Q: What does r2SCAN give for an O atom (bonded to 3 In and 1 Ga; 3.99 Å from the defect) at interstitial H (charge -1; as a hydroxyl; nearest metals Ga at 2.4 Å, In at 2.5 Å, In at 2.7 Å, In at 2.9 Å and In at 3.1 Å) in a-InGaZnO4 (remark: not checked against measurements; a learned potential made the glass; metals trap two of the electrons, and in HSE06 such forms are almost never as stable as charge +1; includes a lasting rearrangement of the glass; without the cell's charged background, about 0.2 eV higher per unit of positive charge; with the core hole its sign may differ)?
A: The initial-state O 1s core-level binding energy shift relative to the O average in the defect-free film is 0.68 eV and the initial-state chemical shift of the O 1s XPS binding energy from the same atom's defect-free value is -0.01 eV.